- ordered In$_{0.5}$Ga$_{0.5}$As (R3), neutral In monovacancy (site 2 of 2), 32-atom cell, chemical potentials of the pure elements: DFT-LDA (remark: doubtful: it includes the strain energy of another functional's geometry) formation energy 2.16 eV
- HBiSe$_2$O$_6$, neutral Se monovacancy (site 1 of 2) in a sheet, 30-atom cell, chemical potentials of the pure elements: HSE06 hybrid DFT formation energy 3.44 eV
- TiRu2IrCo4 (C2/m), neutral Ti vacancy, 32-atom cell, from the pure elements: r2SCAN meta-GGA formation energy -0.12 eV
- BaPtZn3 (I4mm), neutral Zn vacancy (4-fold site), 25-atom cell, from the pure elements: r2SCAN meta-GGA formation energy 0.68 eV
- Nb6RhNi (Pm-3), neutral Ni-on-Rh antisite, 32-atom cell, from the pure elements: DFT (PBEsol) formation energy 0.92 eV
- ordered In$_{0.5}$Al$_{0.5}$Sb (Pm), neutral Al monovacancy (site 1 of 3), 48-atom cell, chemical potentials of the pure elements: DFT-LDA (remark: doubtful) formation energy 2.34 eV
- Ti6PtSn (Pm-3), neutral Sn vacancy, 32-atom cell, from the pure elements: r²SCAN+SOC formation energy 4.22 eV
- GaAl$_2$P$_3$ (P6$_3$mc), neutral Ga monovacancy, 36-atom cell, chemical potentials of the pure elements: SevenNet-0+D3(BJ) (machine-learned potential) formation energy 3.03 eV
- In5GaNAs5 (P1), neutral As vacancy (site 4 of 5), 24-atom cell, from the pure elements: HSE06 hybrid DFT (remark: doubtful: it includes the strain energy of another functional's geometry) formation energy 2.41 eV
- RbGeBr$_2$I (P2$_1$/m), neutral I monovacancy, 30-atom cell, chemical potentials of the pure elements: HSE06 hybrid DFT formation energy 2.15 eV
- MgPtPd$_4$ (Cmmm), neutral Pd monovacancy (site 1 of 2), 36-atom cell, chemical potentials of the pure elements: r2SCAN meta-GGA formation energy 1.40 eV
- Y$_3$TaPd$_{12}$ (P4/mmm), neutral Pd monovacancy (site 1 of 5), 32-atom cell, chemical potentials of the pure elements: MACE-MPA-0 (machine-learned potential) formation energy 1.63 eV
- CaYAu$_2$Ga$_4$ (Amm2), neutral Ga monovacancy (site 1 of 2), 32-atom cell, chemical potentials of the pure elements: r²SCAN+SOC (remark: doubtful: it includes the strain energy of another functional's geometry) formation energy 1.33 eV
- Y$_6$ZnTe$_3$S$_2$ (C2/m), neutral interstitial Te, 36-atom cell, chemical potentials of the pure elements: r2SCAN meta-GGA (remark: doubtful: a label or description may not fit the structure that was computed) formation energy 1.27 eV
- Sr$_2$Au$_2$Sb (C2/m), neutral interstitial Au, 30-atom cell, chemical potentials of the pure elements: HSE06 hybrid DFT (remark: doubtful: it includes the strain energy of another functional's geometry) formation energy 0.60 eV
- In6GaTe6Se (Cm), neutral Te vacancy (site 4 of 6), 42-atom cell, from the pure elements: MACE-MPA-0 (machine-learned potential) formation energy 1.11 eV
- Li$_2$AuGe (F$\bar{4}$3m), neutral Au on the Li site (next to 4 Ge and 4 Li), 32-atom cell, chemical potentials of the pure elements: PET-OMat-S (machine-learned potential) formation energy 0.83 eV
- HfNi$_4$P$_2$ (P4$_2$/mnm), neutral P monovacancy, 28-atom cell, chemical potentials of the pure elements: AM05 (remark: doubtful: it includes the strain energy of another functional's geometry) formation energy 3.79 eV
- Ta$_3$WTi$_2$C$_6$ (P$\bar{1}$), neutral Ta monovacancy (site 1 of 2), 24-atom cell, chemical potentials of the pure elements: r²SCAN+D3(BJ)-ATM (remark: doubtful: it includes the strain energy of another functional's geometry) formation energy 5.24 eV
- ordered In$_{0.625}$Ga$_{0.375}$P$_{0.375}$As$_{0.625}$ (Pmm2), neutral In monovacancy (next to 2 As and 2 P), 32-atom cell, chemical potentials of the pure elements: MACE-MPA-0 (machine-learned potential) formation energy 2.29 eV
- Hf$_3$Ti$_7$Ga$_3$Sb$_3$ (P$\bar{6}$2m), neutral interstitial Sb, 32-atom cell, chemical potentials of the pure elements: r2SCAN meta-GGA formation energy 0.16 eV
- In$_4$Ga$_3$As$_7$ (P1), neutral In monovacancy (site 4 of 4), 28-atom cell, chemical potentials of the pure elements: HSE06 hybrid DFT (remark: doubtful: it includes the strain energy of another functional's geometry) formation energy 4.10 eV
- TiSi$_3$O$_8$ (Pmmm), neutral O monovacancy (site 4 of 4), 36-atom cell, chemical potentials of the pure elements: MS-B86bl (remark: doubtful: it includes the strain energy of another functional's geometry) formation energy 4.87 eV
- KMgAuSe$_2$ (P2/c), neutral interstitial Mg, 30-atom cell, chemical potentials of the pure elements: r2SCAN meta-GGA formation energy 0.27 eV